Simulation summary

diamond-cubic Ge (space group Fd-3m), interstitial H, charge -1 by GGA-PBEsol (remark: from a small supercell, whose images affect the defect strongly; the host's gap nearly or wholly closes in this functional; sensitive to a small gap between the defect's levels) => radial force constant of the shortest H–Ge pair 4.0 eV/Å², H–Ge stretching force constant for the 2nd to 4th nearest Ge atoms -0.4 eV/Å², radial spring constant between hydrogen and the 5th to 7th closest germanium atoms 0.7 eV/Å², radial spring constant between hydrogen and the 8th to 10th closest germanium atoms 0.1 eV/Å²
interstitial H in amorphous Ga-Zn oxide (Ga:Zn = 1:2), 156-atom sample no. 1 by DD-PBE0 (remark: a learned potential made the glass; the activation energy is too high, to judge by measurements) => percolation barrier for migration, referenced to the deepest site, charge +1 1.27 eV
α-quartz SiO2 (space group P3221), Ge on Si's site next to a vacancy of O, charge +1, spin 1/2, about C1 symmetry, nucleus: Ge with 3 O at 1.75 Å, part of the defect and with the most spin by r²SCAN on HSE06 geometries (remark: this charge is never the stable one; the isotropic part lacks core polarization) => isotropic ⁷³Ge hyperfine constant -642 MHz, ⁷³Ge axial hyperfine parameter b (defined by A∥ = a + 2b) -22.2 MHz
gaseous AlH2(OMe2), name: (dimethyl ether)dihydridoaluminium by ωB97M-V//ωB97X-D3(BJ) (remark: not checked against measurements) => adiabatic ionisation energy 5.08 eV
amorphous InGaZnO4 surface with OH at an areal density of 6.9 nm⁻², F atom (bonded to Ga and Zn of the surface) of reacted F2 (split into F (on Ga and Zn) and F (on Ga)), coverage 0.86 per nm² by r²SCAN ΔSCF on r²SCAN+rVV10 geometries (remark: its lab check passed, but had no case like this; one small patch, and a learned potential made the glass; the surface is metastable, as it has a lower form; other products may be lower) => F 1s XPS peak position on a binding-energy scale zeroed at the adsorbate-free surface's vacuum level and calibrated with one measured line 688.66 eV
zinc-blende GaAs, Ge_Ga-V_Ga, in the lowest form on its migration path by GGA-PBEsol (remark: the same calculation in r2SCAN missed its lab check) => relaxation volume in charge state -2 with the Fermi level at the valence band maximum -19.5 Å³, relaxation volume in charge state -2 with the Fermi level at the conduction band minimum -53.7 Å³
reaction Al(hfac)I* → AlI* + hfac* on Al-terminated θ-CuAl2(001), hfac: hexafluoroacetylacetonate by harmonic transition-state theory on RPBE//rev-vdW-DF2 (remark: the saddle has no imaginary mode on a rigid slab) => log10 of the forward rate constant in s⁻¹ at 200 °C 5.2, log10 of the forward rate constant in s⁻¹ at 300 °C 6.7, log10 of the forward rate constant in s⁻¹ at 400 °C 7.7
argon–mercury neutral-atom pair in isolation, lowest electronic state found, relative to the separate atoms by scalar-relativistic Hartree-Fock (remark: not checked against measurements) => pair interaction energy at an interatomic distance of 2.2 Å 2.983 eV, pair interaction energy at an interatomic distance of 2.4 Å 1.731 eV, pair interaction energy at an interatomic distance of 2.6 Å 1.019 eV, pair interaction energy at an interatomic distance of 2.8 Å 0.604 eV, pair interaction energy at an interatomic distance of 3 Å 0.359 eV, pair interaction energy at an interatomic distance of 3.25 Å 0.187 eV
AlN(0001) (top-layer Al sites: 75% Al-OH, 25% Al-H2O), etch step *Al + *OH + HF(g) + NH3(g) → *Al-F + H2O(g) + NH3(g) (HF turning OH into H2O, with NH3 as the proton's relay), 1.00 nm² cell by transition-state theory on rev-vdW-DF2//r²SCAN+rVV10 (remark: not checked against measurements; a barrierless path may exist; a higher saddle may lie on the way; other bonds change too; the polar slab has an unscreened field; the products lie above the transition state; the saddle covers only a later part of the step; the surface is metastable, as it has a lower form) => log10(k/s⁻¹) for barrier crossing from the start of the reaction path at 25 °C 0.7, log10(k/s⁻¹) for barrier crossing from the start of the reaction path at 250 °C 6.1, log10(k/s⁻¹) for barrier crossing from the start of the reaction path at 600 °C 9.0
gaseous Ir(allyl)(CO)3, name: (allyl)tricarbonyliridium by ωB97M-V//ωB97X-D3(BJ) (remark: not checked against measurements) => vertical ionization potential 8.13 eV, adiabatic ionisation energy 7.46 eV, adiabatic EA (anion rearranges during geometry optimization) 0.65 eV, anion vertical detachment energy (after anion rearrangement) 1.49 eV
ionizing electron–MoCl(CO) collision in the gas phase that yields the MoCl cation, a neutral CO fragment and 2 free electrons by r²SCAN-D4//ωB97X-D3(BJ) (remark: not checked against measurements) => reaction threshold energy from thermochemistry at 0 K 9.98 eV
the aqueous half-reaction [VO2Cl2(OH)]²⁻ + H⁺ + e⁻ ⇌ [VOCl2(OH)2]²⁻ by ωB97M-V/C-PCM//B3LYP-D4 with no outer waters (remark: the same calculation in ωB97M-V/SMD missed its lab check) => standard reduction potential E° versus the standard hydrogen electrode 0.98 V
surface reaction CH2CHCH2_ads → CH2CHCH_ads + H_ads on single-crystal Rh(211) by rev-vdW-DF2 => d(C–H) at the transition state for the bond being cleaved 1.64 Å, abs(ν_imag) at the TS, rigid slab 763 1/cm, net atomic Bader charges summed over the adsorbate in the transition state -0.23 e, ZPE correction to the forward barrier -0.16 eV
amorphous indium gallium zinc oxide with an atomic ratio of In:Ga:Zn = 3:2:1, In atom (bonded to 5 O; 3.96 Å from the defect) at an O vacancy (charge +2; the missing O was bonded to 2 In and 1 Ga; nearest metals In at 2.2 Å, Ga at 2.3 Å, In at 2.6 Å, In at 3.0 Å and Ga at 3.4 Å) by r2SCAN meta-GGA (remark: such values missed their lab check, which had only other elements; a learned potential made the glass) => quadrupole coupling constant C_Q of ¹¹⁵In 231 MHz, η_Q 0.49
AlMe3 adsorbed on bare TiN(100), coverage 0.86 per nm², intact by vdW-DF2 (remark: the same calculation in r2SCAN+rVV10 missed its lab check; counts from the monomer, though the vapour can be largely dimers) => electronic adsorption energy ΔE_ads, exothermic negative -1.31 eV
gaseous Zr(vinyl)(NMe2)3 by PBE0-D3(BJ) => d(Zr-C), centre to ligand 2.258 Å, d(Zr-N), centre to ligand 2.032 Å, intrinsic atomic orbital (IAO) charge of the central Zr atom 1.35 e, q_Bader(Zr), central atom 2.34 e
outward diffusion of O at the Si-terminated MnP-type RhSi(011) surface, axes b < a < c, 1.3 O atoms/nm², from its most stable site up to 2.15 Å deep to that on the surface by rev-vdW-DF2 (remark: not checked against measurements) => overall energy barrier without zero-point correction 0.71 eV, ZPE(TS) − ZPE(IS) -0.03 eV, preexponential factor A at 300 °C 6.7e+12 s⁻¹
Ru(0001) + 4.0 Cl nm⁻² (terrace), etch step *RuO2Cl + *Cl → RuO2Cl2(g) (the Ru is an adatom, and takes Cl from the terrace), 1.01 nm² cell by transition-state theory on r²SCAN+rVV10 (remark: not checked against measurements; a higher saddle may lie on the way; the products lie above the transition state) => log10 of the first-order rate constant k (s⁻¹) for crossing the barrier at 25 °C 4.6, log10 of the first-order rate constant k (s⁻¹) for crossing the barrier at 250 °C 8.2, log10 of the first-order rate constant k (s⁻¹) for crossing the barrier at 600 °C 10.2
MoSi2, [3-31]-oriented step edge on the (110) face, C11b structure, unreconstructed, one layer high, from the vicinal (4 3 -3) surface with terraces 7.9 Å wide by RPBE on rescaled PBEsol geometries (remark: the same calculation in r2SCAN+rVV10 missed its lab check) => step formation energy E_step per unit cell along the step 843 meV, step formation energy β per unit length 106.7 meV/Å
hexagonal Pd2Si (space group #189), Pd randomly substituted for Si, 12.2 per 100 lattice sites, or 37% of the Si sites by GGA-PBEsol (remark: part may come from the host's own distortion; the lattice partly rebuilt itself on relaxing; a cell changed shape, which a film might not allow) => RMS atomic displacement from lattice sites 0.56 Å, largest principal strain against the perfect crystal at equal volume (in any cell, uncertain by up to 2 points) 16.3 %
V_O near the a-HfO2/a-SiO2 interface, 0.8 Å into the amorphous SiO2 from interface 1, total charge +1, reaction: H in the O vacancy → the vacancy + H on a nearby anion by r²SCAN + harmonic transition-state theory (remark: one path at one site in one model; only H's modes are counted; no tunnelling; not checked against measurements) => hydrogen/deuterium rate ratio of the forward reaction at 125 °C 2.5, hydrogen/deuterium rate ratio of the forward reaction at 400 °C 1.8, kinetic isotope effect on the reverse rate constant, k_H/k_D, at 125 °C 4.3, kinetic isotope effect on the reverse rate constant, k_H/k_D, at 400 °C 2.5
a free-standing (110) film of 8 cation layers cut from polar orthorhombic (Pca21) ZrO2, polar axis c, with 1 HCl taken up on each face per 37 Å² cell by r²SCAN+rVV10 (remark: not checked against measurements) => cation layer 1–2 spacing (surface layer = 1, avg. of both sides) 1.475 Å, cation layer 2–3 spacing (surface layer = 1, avg. of both sides) 2.120 Å, cation layer 3–4 spacing (surface layer = 1, avg. of both sides) 1.571 Å, cation layer 4–5 spacing (surface layer = 1, avg. of both sides) 2.075 Å
gas-phase reaction Fe(CO)4(OH2) → Fe(CO)4 + H2O by a collision-limit estimate on ωB97M-V//PBE0-D3(BJ) (remark: not checked against measurements; unsure, as CCSD(T) disagrees; a ground state's spin is unsure; at the collision or kT/h limit) => upper bound on log10(k∞/s⁻¹) at 200 °C 13.0, upper bound on log10(k∞/s⁻¹) at 300 °C 13.1, upper bound on log10(k∞/s⁻¹) at 400 °C 13.1
dissociative electron attachment to gas-phase ZrCl4(AsH3) yielding Cl⁻ and ZrCl3(AsH3) by PBE0-D3(BJ)//ωB97X-D3(BJ) (remark: not checked against measurements) => reaction threshold energy from thermochemistry at 0 K 1.17 eV